First-principles data

Ca2Cu6Ge5 [I4/mmm]; r2SCAN meta-GGA; reflectance (450 nm): 33 %; reflectance (550 nm): 38 %; reflectance (633 nm): 64 %; reflectance (650 nm): 67 %
BaHo2PdO5 [P4/mbm]; HSE06 hybrid DFT (remark: 4f levels left out); calculated least direct gap: 4.00 eV
Pt3LaGe [Cmcm]; r2SCAN meta-GGA; electrons per atom (filled shells, Ge 4s): 1.4; band centre from the Fermi level (filled shells, Ge 4s): -9.84 eV; electrons per atom (filled shells, Ge 4p): 2.7; band centre from the Fermi level (filled shells, Ge 4p): -4.39 eV
ZnCuY2 [P4/mmm]; r2SCAN meta-GGA; field gradient Vzz (Y): 0.08 ×10²¹ V/m²; field gradient's asymmetry (Y): 0.00; field gradient Vzz (Cu): -0.14 ×10²¹ V/m²; field gradient's asymmetry (Cu): 0.00; quadrupole coupling size (Cu): 0.761 MHz; highest NQR line (Cu): 0.380 MHz
NiY2As [Amm2]; r2SCAN meta-GGA; states at the Fermi level per eV per atom of its element (Y 4d): 0.67; states at the Fermi level per eV per atom of its element (Ni 3d): 0.33; states at the Fermi level per eV per atom of its element (As 4s): 0.007; states at the Fermi level per eV per atom of its element (As 4p): 0.080
Bi2ScBa [C2/m]; r2SCAN+rVV10; formation energy: -0.9 eV per atom
In2AuPd9 [P4/mmm]; r2SCAN meta-GGA; bulk modulus: 166 GPa
OsKCsBr6 [C2]; HSE06 hybrid DFT; calculated band gap: 1.6 eV